Simulation summary

HSE06 (partly with r²SCAN force constants) + T-matrix and Boltzmann transport gives H on O's site in ZnInGaO4 [R3m] (ordered model, (1 Ga + 3 Zn)-coordinated O site, charge +1, no free-carrier scattering, 1e20 defects/cm³) (remark: the same calculation in r2SCAN missed its lab check on dopants that give free carriers; the defect's scattering is probably a little low; the real, disordered material conducts heat much less well) a mean phonon-defect scattering rate τ⁻¹ at a frequency of 0.5 THz of 0.010 ns⁻¹ and a mean phonon-defect scattering rate τ⁻¹ at a frequency of 1 THz of 0.21 ns⁻¹.
HSE06 (partly with r²SCAN force constants) + T-matrix and Boltzmann transport predicts that Na at an interstitial site in cubic InP [No. 216] ([defect] = 1×10²⁰ cm⁻³, q = +1, ignoring scattering from mobile carriers) (remark: the same calculation in r2SCAN missed its lab check on dopants that give free carriers; the defect's scattering is probably a little low) has a mean phonon-defect scattering rate τ⁻¹ at a frequency of 0.5 THz of 0.016 ns⁻¹, a mean phonon-defect scattering rate τ⁻¹ at a frequency of 1 THz of 0.49 ns⁻¹, a mean phonon-defect scattering rate τ⁻¹ at a frequency of 1.5 THz of 5.6 ns⁻¹, a mean phonon-defect scattering rate τ⁻¹ at a frequency of 2 THz of 40 ns⁻¹ and a mean phonon-defect scattering rate τ⁻¹ at a frequency of 3 THz of 100 ns⁻¹.
HSE06 (partly with r²SCAN force constants) + T-matrix and Boltzmann transport gives a Cr substitutional on Al in zinc blende AlP [No. 216] (1 × 10^20 defects per cm^3, each with charge +1 and 2 unpaired electrons, no phonon scattering by free carriers) (remark: the same calculation in r2SCAN missed its lab check on dopants that give free carriers; the defect's scattering is probably a little low; leaves out scattering by the defect's spin or reorientation) a mean phonon-defect scattering rate τ⁻¹ at a frequency of 1 THz of 0.094 ns⁻¹, a mean phonon-defect scattering rate τ⁻¹ at a frequency of 1.5 THz of 0.52 ns⁻¹, a mean phonon-defect scattering rate τ⁻¹ at a frequency of 2 THz of 1.9 ns⁻¹, a mean phonon-defect scattering rate τ⁻¹ at a frequency of 3 THz of 33 ns⁻¹, a mean phonon-defect scattering rate τ⁻¹ at a frequency of 4 THz of 82 ns⁻¹ and a mean phonon-defect scattering rate τ⁻¹ at a frequency of 6 THz of 64 ns⁻¹.